Compound; System; Method; Remark; Result
clean W(110); "reaction Hf(MeCp)2Me(OMe) → Hf(MeCp)2(OMe)* + Me* (Hf(MeCp)2Me(OMe) = methoxo(methyl)bis(methylcyclopentadienyl)hafnium) at a full inhibitor layer of butanal (bound by butanal → C4H7O* + ½ H2; 4.0 per nm²), less one molecule per cell,, surface cell area 1.48 nm²"; optB88-vdW//r2SCAN+rVV10; "not checked against measurements; the inhibitors move aside, over an unknown barrier"; reaction energy from the separated reactants to the adsorbed products 1.60 eV
methylated amorphous SiO2 with 2.8 × 10¹⁴ Si-CH3/cm² and 1.4 × 10¹⁴ OH/cm² (SiOCH model); reaction O-H* + Ru(tmm)(CO)3 → O-Ru(CO)3(tmm·H)* (Ru(tmm)(CO)3 = tricarbonyl(trimethylenemethane)ruthenium), surface cell area 1.45 nm²; rev-vdW-DF2//r2SCAN+rVV10; "not checked against measurements; one patch of a glass that a learned potential made; the slab may have a lower form"; reaction energy from the separated reactants to the adsorbed products -0.70 eV
reaction Ta((CH3)3CN)(N(CH3)2)2(NH)* → Ta((CH3)3CN)(HN(CH3)2)(N(CH3)2)N* on N-terminated ε-TaN(10-11); -; optB88-vdW//rev-vdW-DF2; this method puts whole depositions too far uphill; energy change of the surface reaction, each species adsorbed on its own -0.11 eV
the reaction CHNH* → CH* + NH* on Al/Rh-terminated RhAl(110); -; optB88-vdW//rev-vdW-DF2; not checked against measurements; energy change of the surface reaction, each species adsorbed on its own 0.12 eV
conversion of AlH(N(CH3)3) adsorbed on Ni(111) into surface-bound Al(N(CH3)3) and one hydrogen adatom; -; rev-vdW-DF2; this method puts whole depositions too far uphill; energy change of the surface reaction, each species adsorbed on its own -0.28 eV
amorphous AlN; reaction Al-N + HBr → Al-Br + H-N of one molecule with one Al-N bond, at one 2.06 Å bond picked as typical, with the attacked Al bonded to 4 N, and the leaving N to 5 Al at angles of 90°, 96°, 110° and 154° to the bond; r2SCAN on r2SCAN+rVV10 geometries; "the same calculation in r2SCAN+rVV10 missed its lab check on reaction energies; a learned potential made the glass; other bonds change too; the search is unsure in glasses with a metal; the molecule falls apart with no barrier; the attacked bond doesn't fully break; includes a lasting rearrangement of the glass"; overall reaction energy from the free gas molecule and guest-free glass to the product (negative if downhill) 3.88 eV
amorphous HfO2 with 6.7 OH per nm²; reaction OH* + PhPO3H2 → C6H6O3P* + H2O (PhPO3H2 = phenylphosphonic acid), 1.19 nm² cell; ωB97M-V//r2SCAN+rVV10; "not checked against measurements; one patch of a glass that a learned potential made"; "reaction energy from the separated reactants to the adsorbed products -2.24 eV; annealed-surface reaction energy, separated reactants to separated products -1.22 eV"
amorphous Al2O3 with 7.2 OH per nm²; reaction O-H* + SiHCl3 → O-SiHCl2* + HCl, 1.11 nm² cell; r2SCAN+rVV10; "not checked against measurements; one patch of a glass that a learned potential made; other bonds change too; the slab has a lower form"; "reaction energy from the separated reactants to the adsorbed products -1.46 eV; reaction energy to the fully separated products, referenced to the separated reactants -1.02 eV; product desorption energy 0.45 eV"
the reaction Al(C2H5)(CH3O)* → Al(CH3O)* + C2H5* on Al-terminated Al3Ta(110); -; rev-vdW-DF2; this method puts whole depositions too far uphill; energy change of the surface reaction, each species adsorbed on its own 0.84 eV
the reaction N(CH3)2* → CH3NCH2* + H* on Si-terminated HfSi(210) (axes b < c < a); -; RPBE//rev-vdW-DF2; not checked against measurements; energy change of the surface reaction, each species adsorbed on its own 0.66 eV
CH3C(O)CC(CH3)O* → CH3CCC(CH3)O* + O* on Mo(110); -; rev-vdW-DF2; not checked against measurements; energy change of the surface reaction, each species adsorbed on its own -1.70 eV
CH2CHCH2* → CH2CHCH* + H* on Co(0001); -; rev-vdW-DF2; not checked against measurements; energy change of the surface reaction, each species adsorbed on its own 0.00 eV
reaction Ru(dmbd)(CO)2* → Ru(dmbd)(CO)* + CO* on Ru(0001); dmbd: 2,3-dimethylbutadiene; RPBE//rev-vdW-DF2; this method puts whole depositions too far uphill; energy change of the surface reaction, each species adsorbed on its own 0.03 eV
the reaction MoO(NH3)* → Mo(NH3)* + O* on Mo/N-terminated β-Mo2N(001); -; RPBE//rev-vdW-DF2; this method puts whole depositions too far uphill; energy change of the surface reaction, each species adsorbed on its own 0.93 eV
HCl* + * → Cl* + H* on Cu(111), with * a surface site; -; optB88-vdW//rev-vdW-DF2; not checked against measurements; energy change of the surface reaction, each species adsorbed on its own -1.08 eV
bare C54-phase TiSi2(001); "reaction Ru(tmm)(CO)3 → Ru(tmm)(CO)2* + CO* (Ru(tmm)(CO)3 = tricarbonyl(trimethylenemethane)ruthenium) at a full inhibitor layer of pyridine (bound by pyridine → C5H4N* + H*; 3.8 per nm²), less one molecule per cell,, surface cell area 1.57 nm²"; rev-vdW-DF2//r2SCAN+rVV10; "not checked against measurements; the slab has a lower form"; reaction energy from the separated reactants to the adsorbed products -0.08 eV
the reaction SiI2N(C(CH3)(NCH3))(CH3)* → SiIN(C(CH3)(NCH3))(CH3)* + I* on Si-terminated CoSi2(111); -; RPBE//rev-vdW-DF2; not checked against measurements; energy change of the surface reaction, each species adsorbed on its own -0.55 eV
HCl* → Cl* + H* on N-precovered Rh(111) (6.0 N/nm²); supercell area of 1.01 nm²; optB88-vdW//rev-vdW-DF2; "not checked against measurements; the layer rearranges into a lower form than its reference; the layer has a lower arrangement that the search missed"; energy change of the surface reaction, each species adsorbed on its own -0.55 eV
CH3N* ⟶ CH2N* + H* at the Si-terminated (011) facet of RhSi (MnP structure type, lattice constants b < a < c); -; r2SCAN+rVV10//rev-vdW-DF2; not checked against measurements; energy change of the surface reaction, each species adsorbed on its own -0.16 eV
reaction Pt(MeCp)* → Pt* + (MeCp)* on Si-terminated PtSi(011) (axes b < a < c); -; r2SCAN+rVV10//rev-vdW-DF2; this method puts whole depositions too far uphill; energy change of the surface reaction, each species adsorbed on its own 0.36 eV
H-passivated GaN(0001); reaction GaCH3(g) + H* → GaH(CH3)* (insertion in a surface bond) at a surface Ga atom, 3/4 ML H, 1.05 nm² supercell; HSE06-D3(BJ)//r2SCAN+rVV10; "not checked against measurements; other bonds change too"; reaction energy from separated reactants to product -2.35 eV
surface reaction SiCl* + H* → HCl* + Si* on the Co/Si-terminated CoSi(100) surface; -; RPBE//rev-vdW-DF2; not checked against measurements; energy change of the surface reaction, each species adsorbed on its own 0.86 eV
amorphous Si3N4 with surface densities of 4.3 NH2 and 4.3 NH per nm²; "reaction [C7H5O2]* + MoO2Cl2 → Cl* + [C7H5O2]MoO2Cl at a full inhibitor layer of benzoic acid (bound by PhCOOH + NH2* → C7H5O2* + NH3; 4.3 per nm²), surface cell area 1.16 nm²"; optB88-vdW//r2SCAN+rVV10; "not checked against measurements; its edge-sharing tetrahedra may be unusually reactive; one patch of a glass that a learned potential made; the slab has a lower form"; "reaction energy from the separated reactants to the adsorbed products 0.30 eV; reaction energy to the fully separated products, referenced to the separated reactants 0.74 eV"
Si(100)-(2×1):NH2,H (one pair per dimer, NH2 confined to one side of the dimer row); reaction NH2* + BuSH → SBu* + NH3 (BuSH = butanethiol), surface cell area 1.18 nm²; r2SCAN+rVV10; not checked against measurements; "reaction energy from the separated reactants to the adsorbed products -0.81 eV; reaction energy to the fully separated products, referenced to the separated reactants -0.48 eV; product desorption energy 0.32 eV"